First-principles data

When Hf(NMe2)4 adsorbed on fluorinated rutile TiO2(110), with 5.2 terminal F and 5.2 bridging F per nm² (coverage 0.87 per nm², intact) is calculated with rev-vdW-DF2//r2SCAN+rVV10 (remark: not checked against measurements; the gap nearly closes, so it's sensitive to the cell and method; depends on the slab's thickness; the surface is metastable, as it has a lower form; at best metastable, as a reacted form is lower in r2SCAN+rVV10), the binding energy to the surface (negative if bound) is -2.37 eV.
We ran r2SCAN+rVV10 on the reaction O-H* + GaEt3 → O-GaEt2* + C2H6 (first ligand exchange) on hydroxylated wurtzite ZnO(0001), with 5.6 bridging OH per nm² (1.08 nm² cell) (remark: the polar slab has an unscreened field) and found that its Ga-O bond length of the newly formed bond in the product is 1.89 Å.